{"compound": "amorphous Al2O3 film surface with an areal OH density of 7.2/nm²", "system": "reaction [C2H5S]* + Mo(CO)6 → [C2H5S]Mo(CO)5* + CO at a full inhibitor layer of ethanethiol (bound by EtSH + OH* → C2H5S* + H2O; 4.5 per nm²), slab cell with a surface area of 1.11 nm²", "method": "r2SCAN+rVV10", "remark": "one patch of a glass that a learned potential made; the slab has a lower form", "interatomic distance between the reacting molybdenum and sulfur atoms at the transition state [angstrom]": 3.15, "interatomic distance between the reacting molybdenum and carbon atoms at the transition state [angstrom]": 2.84}
{"compound": "W(110) (clean surface)", "system": "reaction [C2H5S]* + MoCl5 → Cl* + [C2H5S]MoCl4 at a full inhibitor layer of ethanethiol (bound by EtSH → C2H5S* + ½ H2; 6.1 per nm²), slab cell with a surface area of 1.48 nm²", "method": "r2SCAN+rVV10", "interatomic distance between the reacting molybdenum and sulfur atoms at the transition state [angstrom]": 2.62, "interatomic distance between the reacting molybdenum and chlorine atoms at the transition state [angstrom]": 2.97, "interatomic distance between the reacting chlorine and tungsten atoms at the transition state [angstrom]": 2.44}